Computed values

Formula & Symmetry & System & Theory & Remark & Surface energy γ [J/m²] \\
\hline
molybdenum digermanide(11-20) surface & P6$_{2}$22, no. 180 & 8.8 Å slab & PET-OMat-S (machine-learned potential) & - & 1.17 \\
CuAg$_{2}$Au$_{5}$(100) surface & I4/mmm, no. 139 & 8.0 Å slab & EAM (force field) & - & 1.10 \\
Cu6Zn & R-3 & (11-20) surface, 10.1 Å film & PBEsol & - & 1.85 \\
BaSrSeTe & R3m & (11-20) surface, 11.6 Å film & WC & doubtful: it includes the strain energy of another functional's geometry & 0.62 \\
Rb4KI5 & I4/mmm & (001) surface, 18.1 Å film & HSE06 & - & 0.08 \\
GaAgSc(11-20) surface & P6$_{3}$/mmc, no. 194 & 4.4 Å slab & HSE06 & doubtful: it includes the strain energy of another functional's geometry & 1.20 \\
Sc2HfNiCu2Al3 & Amm2 & (010) surface, 6.0 Å film & mBEEF & doubtful: it includes the strain energy of another functional's geometry & 1.75 \\
Al$_{2}$Rh$_{2}$Ca(100) surface & P4/nmm, no. 129 & 8.5 Å slab & LDA & doubtful: it includes the strain energy of another functional's geometry & 1.73 \\
InKH(11-20) surface & R-3m, no. 166 & 7.6 Å slab & HSE06 & doubtful: it includes the strain energy of another functional's geometry & 0.40 \\
Pd$_{4}$Ge(100) surface & Cmmm, no. 65 & 4.0 Å slab & PET-MAD-S 1.6 (machine-learned potential) & - & 1.38 \\
PbSnS2 & Pmmn & (010) surface, 5.8 Å film & PBEsol & - & 0.13 \\
RuCrTa$_{6}$(100) surface & I4/mmm, no. 139 & 6.7 Å slab & PBEsol & - & 2.95 \\
SnRuVTi(110) surface & F-43m, no. 216 & 4.4 Å slab & r2SCAN+D3(BJ) & - & 2.24 \\
NiAs-type barium oxide(11-20) surface & - & 7.5 Å slab & SCAN+rVV10 & doubtful: it includes the strain energy of another functional's geometry & 0.71 \\
ZnHg$_{2}$STe$_{2}$(100) surface & I-4m2, no. 119 & 10.9 Å slab & r2SCAN & - & 0.21 \\
Cu$_{4}$MgP$_{2}$(001) surface & P4$_{2}$/mnm, no. 136 & 3.7 Å slab & HSEsol & doubtful: it includes the strain energy of another functional's geometry & 0.89 \\
InPdCa$_{4}$(100) surface & C2/c, no. 15 & 8.5 Å slab & PET-MAD-S 1.6 (machine-learned potential) & - & 0.65 \\
vanadium monoboride(001) surface & Pnma, no. 62 & 6.4 Å slab & r2SCAN-L & doubtful: it includes the strain energy of another functional's geometry & 3.94 \\
NbPt3Al2 & P4/mmm & (101) surface, 8.2 Å film & PBEsol & - & 2.05 \\
InAu2Sb & P4/mmm & (110) surface, 11.2 Å film & PBEsol & doubtful: this method may have relaxed the cell to another structure than the given one & 0.47 \\
BaAuSbTe3 & P21/m & (010) surface, 4.4 Å film & vdW-DF2 & doubtful: it includes the strain energy of another functional's geometry & 0.27 \\
GaSr$_{2}$SbP(100) surface & P2$_{1}$/m, no. 11 & 13.9 Å slab & HSE06 & doubtful: it includes the strain energy of another functional's geometry & 0.31 \\
Mo$_{3}$WNb$_{2}$(010) surface & Cmmm, no. 65 & 20.2 Å slab & r2SCAN & - & 2.96 \\
scheelite yttrium niobate(001) surface & - & 5.4 Å slab & HSE06 & - & 0.82 \\